amorphous-phase In2O3, O atom (neighbours In at 2.13 Å (which has 4 O), In at 2.16 Å (6 O), In at 2.19 Å (5 O); 2.75 Å from the defect) at interstitial H (charge -1; as H on metal; nearest metals In at 1.8 Å, In at 2.0 Å, In at 3.1 Å, In at 3.2 Å and In at 3.2 Å) by r2SCAN ΔSCF (remark: not checked against measurements; a learned potential made the glass; usually not the lowest form at this charge; without the cell's charged background, about 0.2 eV higher per unit of positive charge) => EB(O 1s) − ⟨EB(O 1s, defect-free film)⟩ -0.70 eV
metathesis reaction MoF5 + SiH2Cl2 → MoHF4 + SiHCl2F in the gas phase by transition-state theory with Eckart tunneling on ωB97M-V//ωB97X-D3(BJ) (ωB97X-V for some structures) (remark: not checked against measurements) => log₁₀ reaction probability per collision (100 °C, high-pressure limit) -11.2, log₁₀ reaction probability per collision (200 °C, high-pressure limit) -10.1, log₁₀ reaction probability per collision (300 °C, high-pressure limit) -9.4, log₁₀ reaction probability per collision (400 °C, high-pressure limit) -8.9
OH-terminated α-cristobalite SiO2(101) bearing 4.9 single Si–OH groups per square nanometer, C atom (in C4H9O2Sb; bonded to 3 H and C; one of 2 alike) of the adsorbed product of the step O-Sb(OEt)2* + H → O-Sb(OEt)(OCHMe)* + H2 (earlier: Sb(OEt)3 binds at O-H and loses OEt as EtOH), surface coverage 0.61 nm⁻² by r2SCAN ΔSCF on r2SCAN+rVV10 geometries (remark: not checked against measurements; the product may have lower forms; less sure, as electrons probably drifted into a level that the hole pulls down) => core-level C 1s binding-energy shift (relative to C bonded to 3 H and C in gaseous Sb(OEt)3) -0.24 eV, final-state (screening) part of the C 1s shift (relative to C bonded to 3 H and C in gaseous Sb(OEt)3) -0.55 eV
wurtzite ZnO with Sc on 8.33% of the cation sites and compensating vacancies on 4.17% of the cation sites, stress-free, one quasi-random Zn42Sc4O48 cell, single domain by DFT (PBEsol) (remark: the same calculation in r2SCAN+rVV10 missed its lab check; functionals disagree widely) => 33 component of the piezoelectric strain tensor d 52.0 pm/V, d33,f of a substrate-clamped film along the c axis 26.20 pm/V